Simulation summary

MACE-MPA-0 (machine-learned potential) predicts that SrMg₂Sn₂ [I4/mmm] (uniaxial [110] strain of -1.2%) has an energy relative to the unstrained cell of 0.657 meV/atom and a uniaxial stress, positive in tension of -0.636 GPa.